compound & space group & case & theory & remark & result \\
\hline
polar o-HfO₂ co-doped with cation-site Gd (3.12%) and anion-site F (1.56%) & - & cell relaxed to zero stress, single Hf₃₁GdO₆₃F SQS, all units switched together through Pbcm, oxygen penetrating the cation planes & r²SCAN+rVV10 & not checked against measurements & ΔEsw (switching barrier) 163.1 meV per formula unit; energy difference between the reversed and initial states at fixed dopant positions -0.1 meV per formula unit; Psp (half the switching charge along c) 66.9 μC/cm2 \\
surface reaction COOH(a) → CO₂(a) + H(a) on the N termination of ε-TaN(10-11) & - & - & harmonic transition-state theory on RPBE//rev-vdW-DF2 & - & log10(k1/s⁻¹), forward step, T = 200 °C 8.9; log10(k1/s⁻¹), forward step, T = 300 °C 9.5; log10(k1/s⁻¹), forward step, T = 400 °C 10.0; log10 kb (s⁻¹ per site, unit coverages) at 300 °C 0.1 \\
periclase (MgO) & - & vacancy-nitrogen pair (V_O–N_O), in the lowest-lying minimum on its diffusion path & DFT-r2SCAN & a rival form or path lies close; not checked against measurements & V_rel (q = +1, EF = VBM) 7.5 Å^3; relaxation volume ΔV_rel of the +1 charge state, Fermi energy at the conduction band edge 17.3 Å^3 \\
gaseous InMe & - & name: methylindium & ωB97X-D3(BJ) & - & zero-point vibrational energy 0.914 eV; lowest harmonic vibrational frequency 454 1/cm; highest ν_harm 3109 1/cm \\
HfO₂ & Pca2₁, orthorhombic & oxygen monovacancy, at the O site with 4 Hf neighbors (average distance 2.18 Å), spin moment 1 μB in the -1 charge state and 0 μB in the -2 charge state & HISS & such values missed their lab check & Franck–Condon relaxation energy in charge state -1 after a vertical transition from charge state -2 0.85 eV; mean number of phonons emitted (Huang–Rhys factor) on relaxing in charge state -1 from the charge -2 geometry 25; effective vibrational energy ħΩ of the charge -1 state along the -1/-2 configuration coordinate 26 meV; Franck–Condon relaxation energy in charge state -2 after a vertical transition from charge state -1 0.78 eV; mean number of phonons emitted (Huang–Rhys factor) on relaxing in charge state -2 from the charge -1 geometry 22; effective vibrational energy ħΩ of the charge -2 state along the -1/-2 configuration coordinate 26 meV \\
near-interface Ga dangling bond with three As back-bonds at Al₂O₃/In₀.₅Ga₀.₅As(110) & - & 1.1 Å below interface 1 on the In₀.₅Ga₀.₅As side, top Al₂O₃/In₀.₅Ga₀.₅As(110) interface & HISS & one site in one model; one charge is only metastable; a charge may be bound only by the small cell; the same calculation in HSE06 failed its lab check on Si and SiC & trap energy ET − EV for the +1/-1 transition, with respect to the In₀.₅Ga₀.₅As valence band 1.12 eV; trap energy ET − EV for the 0/-1 transition, with respect to the In₀.₅Ga₀.₅As valence band 1.06 eV \\
AlHCp adsorbed on Al/Co-terminated CoAl(110) & - & - & rev-vdW-DF2 & - & maximum C-C bond length within the adsorbate 1.53 Å; r(Al–H) within the adsorbate 2.03 Å \\
adsorbed AlH₂I on Al-terminated Al₃Ti(110) & - & - & detailed balance with unit sticking on r²SCAN+rVV10//rev-vdW-DF2 & the same calculation in rev-vdW-DF2 missed its lab check on binding energies & log10 k_des(200 °C) in s⁻¹ -6.2; log10 k_des(300 °C) in s⁻¹ -2.1; log10 k_des(400 °C) in s⁻¹ 0.8 \\
Al replacing Ni at the Σ5 (310) symmetric tilt boundary about [001] in fluorite-structured NiSi₂ & - & 1 solute atom per 0.92 nm² & DFT-r2SCAN & not checked against measurements & min E_seg vs. substitutional solute in bulk NiSi₂ (E_seg < 0: segregation favored) -2.14 eV \\
freestanding (111)-oriented cubic fluorite CeO₂ (Fm-3m) film 8 cation layers thick & - & pristine surface & r²SCAN+rVV10 & not checked against measurements & avg. cation Bader charge, cation layer no. 1 from surface, avg. of both faces 2.37 e; avg. cation Bader charge, cation layer no. 2 from surface, avg. of both faces 2.39 e; avg. cation Bader charge, cation layer no. 3 from surface, avg. of both faces 2.39 e; avg. cation Bader charge, cation layer no. 4 from surface, avg. of both faces 2.39 e \\
single gas-phase pair of neutral Ga and Rh atoms & - & lowest electronic state found, unrestricted calculation & scalar-relativistic r²SCAN & - & S² expectation value at an internuclear distance of 0.7 Å 0.00; S² expectation value at an internuclear distance of 0.8 Å 0.00; S² expectation value at an internuclear distance of 0.9 Å 0.00; S² expectation value at an internuclear distance of 1 Å 0.00; S² expectation value at an internuclear distance of 1.1 Å 0.00; S² expectation value at an internuclear distance of 1.2 Å 0.00 \\
non-crystalline In–Ga–Zn oxide with [In]:[Ga]:[Zn] = 4:1:1 & - & O atom (bonded to 2 In and 1 Ga; 2.39 Å from the defect) at an O vacancy holding two H (charge 0; as two H on metals; the missing O was bonded to 3 In and 1 Ga; nearest metals In at 2.2 Å, In at 2.2 Å, In at 2.2 Å, Ga at 2.3 Å and In at 3.1 Å) & DFT-r2SCAN & not checked against measurements; a learned potential made the glass; with the core hole its sign may differ & O 1s binding energy shift in the initial-state approximation, relative to the O mean in the pristine film 0.06 eV; O 1s binding energy shift in the initial-state approximation, relative to the same atom without the defect 0.30 eV \\
diamond cubic Si & Fd-3m & C on Si's site next to interstitial Cr, charge 0, spin 2, about Cs symmetry, nucleus: Si with 3 Si at 2.31 to 2.36 Å and 1 Cr at 2.39 Å, 2.39 Å from the atom with the most spin & DD-PBE0 on HSE06 geometries & the isotropic part lacks core polarization & isotropic HFCC of ²⁹Si 30.4 MHz; anisotropic ²⁹Si hyperfine constant b (A∥ = a + 2b) 3.16 MHz \\
the aqueous reaction H2O2 + GeHF(GeH3)2 → H2O + GeHF(GeH3)(OGeH3) & - & undissociated molecules at 1 mol/L in pure water, no explicit solvent & PBE0-D3(BJ)/SMD//B3LYP-D4 & checked against only a few measurements & ΔG at 25 °C -351.0 kJ mol⁻¹ \\
orthorhombic (Pca2_1) ZrO₂(001) ferroelectric capacitor with Ru(0001) electrodes at zero bias & - & 8 cation planes thick, hcp Ru strained to fit the film, abrupt single-domain model, polarization counted from cubic fluorite, at the interface that the polarization points away from & r²SCAN+rVV10 & not checked against measurements; the electrode is strained by up to 5.5% & out-of-plane separation Δz between the film's outermost cations and the electrode's terminating plane 3.04 Å; electrode rumpling (first atomic layer) 0.14 Å; net Bader charge on the half of the electrode adjacent to the interface 1.96 e/nm²; mean QTAIM charge of the outermost O atoms in the film -1.20 e; greatest out-of-plane protrusion of the film's O atoms past its interfacial cation layer 1.33 Å \\
Si-N cleavage reaction in the SiN_x wet etch by aqueous H₃PO₄ (model cluster Si(NH₂)₂F-NHSiH₃) & - & 1 further explicit water, etchant at 1 mol/L, associative path & ωB97M-V/SMD//B3LYP-D4 & this method missed its lab check & ΔG of the reactant complex vs. separated reactants (25 °C) 5.1 kJ mol⁻¹; free energy of the Si–O bond-forming transition state TS1 relative to the isolated reactants at 25 °C 10.7 kJ mol⁻¹; Gibbs energy change from the separated reactants to the first intermediate (adduct) at 25 °C -41.5 kJ mol⁻¹; free energy of the second transition state (2 hydrogen transfers) with respect to the isolated reactants at 25 °C -22.3 kJ mol⁻¹; ΔG of the second intermediate vs. separated reactants (adduct, 25 °C) -68.8 kJ mol⁻¹; G_rel of the 3rd TS (Si-O bond-forming step, T = 25 °C, zero at separated reactants) -40.6 kJ mol⁻¹ \\